{"formula": "Al2AsGaP2", "sg": "I-4m2", "xc": "PBEsol+D3(BJ)", "mh* (harmonic average over directions) [m_e]": 0.264, "polycrystalline shear modulus in the Voigt-Reuss-Hill approximation [GPa]": 44.75, "Young's modulus (Voigt–Reuss–Hill average) [GPa]": 114.5, "elastic constant C11 [GPa]": 155.9, "elastic constant C12 [GPa]": 37.62}
{"formula": "Al3As2BP2", "sg": "Pmm2", "xc": "r2SCAN", "mh* (harmonic average over directions) [m_e]": 0.318, "polycrystalline shear modulus in the Voigt-Reuss-Hill approximation [GPa]": 56.63, "Young's modulus (Voigt–Reuss–Hill average) [GPa]": 141.3, "Hill-averaged Poisson ratio": 0.247, "Vickers hardness predicted by an empirical model [GPa]": 8.551}
{"formula": "Bi2NaO6Sc", "sg": "R3", "xc": "r2SCAN", "mh* (harmonic average over directions) [m_e]": 1.679}
{"formula": "RbLiCdO2", "sg": "P3m1", "xc": "PBEsol", "mh* (harmonic average over directions) [m_e]": 0.925, "polycrystalline shear modulus in the Voigt-Reuss-Hill approximation [GPa]": 30.31, "Young's modulus (Voigt–Reuss–Hill average) [GPa]": 78.18, "elastic constant C11 [GPa]": 93.01, "elastic constant C12 [GPa]": 36.80}
{"formula": "Y2ZnGeN4", "sg": "I-4", "xc": "TASK", "remark": "doubtful", "mh* (harmonic average over directions) [m_e]": 2.335}
{"formula": "ordered Rb0.5Na0.5NbO3", "sg": "Pm", "xc": "PBEsol", "remark": "doubtful: it relaxed to a cell whose proportions differ from the given one's by over 8%", "mh* (harmonic average over directions) [m_e]": 1.517}
{"formula": "Al2As2InSb", "sg": "Cm", "xc": "LDA", "remark": "doubtful: the gap is so narrow that the bands may be inverted", "mh* (harmonic average over directions) [m_e]": 0.120}
{"formula": "Au3RbTe2", "sg": "P-3m1", "xc": "PBEsol", "mh* (harmonic average over directions) [m_e]": 0.355, "polycrystalline shear modulus in the Voigt-Reuss-Hill approximation [GPa]": 6.46, "Young's modulus (Voigt–Reuss–Hill average) [GPa]": 16.78, "elastic constant C11 [GPa]": 28.03, "elastic constant C12 [GPa]": 11.08, "elastic constant C13 [GPa]": 13.55}